First-principles data

r2SCAN+D3(BJ)-ATM run on Br5Fr2P (I4mm) finished: volume = 39.9 Å³ per atom
LDA run on Si7Sn5 (Cm), at p = 3 GPa finished: volume = 25.0 Å³ per atom